First-principles data

Compound & Space group & Functional & Formation energy [eV per atom] \\
\hline
Ni$_3$In$_2$Bi$_2$ & C2/m & SevenNet-l3i5 (machine-learned potential) & -0.1 \\
Ga2AlAs2Sb & P3m1 & r2SCAN meta-GGA & -0.4 \\